Simulation summary

With DFT (r2SCAN), we obtain for tetragonal ScNbPt2Sn2 in I-42d, No. 122 a total magnetic moment per atom of 0.00 μ_B/atom.
Calculations on CsBiF6 in R-3 with DD-r²SCANH with spin-orbit coupling yield a calculated energy band gap of 9.08 eV.